First-principles data

Task: estimate the HSE06 result for A15 Ta3Si (space group Pm-3n, no. 223).
Answer: volume 16.6 Å3/atom

Q: What does DD-r2SCANH give for a neutral Ba monovacancy (V_Ba) in Ba2CN2I2 (space group C2/m, no. 12) (28-atom cell)?
A: The calculated largest eigenvalue gap in the neighborhood of the Fermi level is 3.356 eV, the net spin magnetic moment per cell is 2 μB and the max. atomic spin moment ms is 0.423 μB.

Task: estimate the r2SCAN result for a neutral Al antisite on the Ta site (Al_Ta) in intermetallic TaCu2Al (space group P4mm, no. 99) (32-atom cell).
Answer: DOS near EF (about ±0.4 eV) 0.381 states/eV per atom

Q: What does PBEsol give for a Sb-for-Mn substitution (Sb_Mn) in intermetallic MnCo2Sn (space group Fm-3m, no. 225) (1 in 8)?
A: The cell parameter a is 5.948 angstrom, the mean dopant–neighbour distance over the 8 closest atoms is 2.567 angstrom and the volume change per atom is 2.453 %.

Q: What does r2SCAN give for a Re-for-Nb substitution (Re_Nb) in niobium(II) sulfide (space group P3m1, no. 156) (1 in 18)?
A: The DOS near EF (about ±0.4 eV) is 0.573 states/eV per atom.

Task: estimate the PBEsol result for intermetallic Sc3AuAl2(110) (space group P4/mmm, no. 123) (12.0 Å film).
Answer: work function φ 3.92 eV

Q: What does optPBE-vdW give for the (11-20) surface of Hf3NbN4 (space group R-3m) (4.7 Å film) (remark: doubtful: it includes the strain energy of another functional's geometry)?
A: The surface energy per unit area is 2.76 J m⁻².

Q: What does r2SCAN give for Sb substituting for Zn in Cu2ZnSiS4 (space group Pmn21) (1 in 4)?
A: The cell parameter a is 7.584 angstrom, the cell parameter along the b axis is 6.336 angstrom, the c is 6.153 angstrom, the mean dopant–neighbour distance over the 4 closest atoms is 2.737 angstrom and the volume change per atom is 3.151 %.

Q: What does rev-vdW-DF2 give for a (100) slab of W2NiP3 (tungsten nickel phosphide) (space group C2/m, no. 12) (12.1 Å film)?
A: The work function φ is 4.83 eV.

Q: What does PBEsol give for an Au-for-Hf substitution (Au_Hf) in dihafnium sulfide (space group P63/mmc, no. 194) (1 in 16)?
A: The ΔE_sub is 1.11 eV.

Q: What does revPBE0+SOC give for AlIn4AsSb4 (space group Imm2, no. 44)?
A: The calculated largest eigenvalue gap in the neighborhood of the Fermi level is 0.823 eV and the calculated energy gap between occupied and unoccupied states is 0.823 eV.

When undoped La2Sn2O7 (pyrochlore, Fd-3m) is measured, the band gap is 4.5 eV.
Q: What does DD-RSH-CAM give for a K-for-La substitution (K_La) in lanthanum stannate pyrochlore (1 in 8)?
A: The calculated largest eigenvalue gap in the neighborhood of the Fermi level is 2.974 eV, the calculated energy gap between occupied and unoccupied states is 1.651 eV, the net spin magnetic moment per cell is 2 μB and the max. atomic spin moment ms is 0.515 μB.

Task: estimate the r2SCAN result for an O-for-N substitution (O_N) in Mg3AuN (magnesium gold nitride) (space group Pm-3m, no. 221) (1 in 8).
Answer: cell parameter a 4.223 angstrom, mean dopant–neighbour distance over the 6 closest atoms 2.124 angstrom and volume change per atom -0.258 %

Task: estimate the HSE06 result for a Re-for-Si substitution (Re_Si) in SrSi2-type barium silicide (1 in 16) (remark: doubtful: it includes the strain energy of another functional's geometry).
Answer: ΔE_sub 2.05 eV

Task: estimate the PET-OMat-S (machine-learned potential) result for MgCd4Zn3S8 (magnesium cadmium zinc sulfide) (space group P3m1, no. 156).
Answer: bulk modulus B0 57 GPa

Q: What does rev-vdW-DF2 give for SnMgSi2O6 (space group C2/c, no. 15) (remark: doubtful: it includes the strain energy of another functional's geometry)?
A: The ΔHf is -2.60 eV atom⁻¹.